First-principles data

* SiH2CH3 on Ru(0001): rev-vdW-DF2 (remark: a bond is so stretched that an adsorbate may be little more than its pieces) d_min(Si–Ru), adsorbate Si to surface Ru 2.36 angstrom, d_min(H–Ru), adsorbate H to surface Ru 1.67 angstrom, d_C–H of the adsorbed species 1.10 angstrom, d_C–Si of the adsorbed species 1.87 angstrom